First-principles data

| Crystal | Symmetry | System | Method | Result |
|---|---|---|---|---|
| Ga3AlO6 | Cm | -1.6% uniaxial strain along [010] | DFT-PBE | maximum first-shell bond length around oxygen 2.079 Å; average strain perpendicular to the loading direction 0.399 % |
| silica | C222_1, #20 | ε_biax = -2% in the (001) plane | DFT-r2SCAN | maximum first-shell bond length around oxygen 1.615 Å |
| Ge3SiO8 | C2 | +1% uniaxial strain along [100] | DFT-PBE | maximum first-shell bond length around oxygen 1.769 Å; average strain perpendicular to the loading direction -0.197 % |
| IrMoO5 | Amm2, #38 | - | DFT-PBE | maximum first-shell bond length around oxygen 2.080 Å |
| SbP4TaO10 | Pc, #7 | ε_biax = -0.5% in the (010) plane | DFT-PBE | maximum first-shell bond length around oxygen 2.062 Å; ε_⊥ (normal to the (010) plane) 0.435 % |
| Ge2N2O | Cmc21 | +1.5% biaxial strain in the (001) plane | DFT-PBE | maximum first-shell bond length around oxygen 1.799 Å; ε_⊥ (normal to the (001) plane) -0.324 % |
| WTiO4 | Cmmm, #65 | - | DFT-PBE | maximum first-shell bond length around oxygen 2.035 Å |
| Sn2PO4Cl | Ama2 | -1.6% biaxial strain in the (001) plane | DFT-PBEsol | maximum first-shell bond length around oxygen 1.566 Å; ε_⊥ (normal to the (001) plane) 1.087 % |
| GeSiO4 | C2, #5 | ε_biax = -0.75% in the (001) plane | DFT-PBE | maximum first-shell bond length around oxygen 1.757 Å; ε_⊥ (normal to the (001) plane) 0.187 % |
| MgZn3O4 | Pmm2, #25 | ε_biax = -1% in the (001) plane | DFT-PBEsol | maximum first-shell bond length around oxygen 1.979 Å; ε_⊥ (normal to the (001) plane) 1.532 % |
| zinc orthostannate | Pbam, #55 | ε_biax = +0.5% in the (001) plane | DFT-r2SCAN | maximum first-shell bond length around oxygen 2.133 Å; ε_⊥ (normal to the (001) plane) -0.426 % |
| Ba3ZrTi2O9 | Cmmm, #65 | +3% [100] uniaxial strain | DFT-PBE | maximum first-shell bond length around oxygen 2.146 Å; average strain perpendicular to the loading direction -0.645 % |